DD-r²SCAN gives Al incorporated on the Si sublattice next to the K interstitial in quartz (O₂Si) [P3₂21] (lowest-energy structure taken separately for each charge) (remark: the supercell may bias an open shell's anisotropy; depends on the cell's size; not checked against measurements) a lowest eigenvalue of the elastic dipole tensor in charge state +1, with the Fermi level at the VBM (positive for lattice expansion) of 2.4 eV, a middle eigenvalue of the elastic dipole tensor, charge state +1, EF at the valence band maximum (positive for lattice expansion) of 9.8 eV and a largest principal elastic dipole component, q = +1, Fermi level referenced to and set at the VBM (positive sign for lattice dilation) of 16.8 eV.
harmonic transition-state theory on r²SCAN+rVV10//rev-vdW-DF2 gives Ni(iPr-amd)2* → Ni(CH₃CH(CH₃)NC(CH₃)NC(CH₃)CH₃)(iPr-amd)* + H* on the mixed Al/Ni-terminated NiAl(110) surface bearing 2.4 CH₃ per nm² (1.64 nm² cell, iPr-amd: N,N'-diisopropylacetamidinate) (remark: the same calculation in rev-vdW-DF2 missed its lab check on clean surfaces' barriers; the barrier may be far too high, as the path may not begin at the reactant's lowest pose; the surface itself rearranges; may be too fast, as any rise to the separated fragments isn't counted) a log10(kf/s⁻¹) at 200 °C of 0.0, a log10(kf/s⁻¹) at 300 °C of 2.5 and a log10(kf/s⁻¹) at 400 °C of 4.3.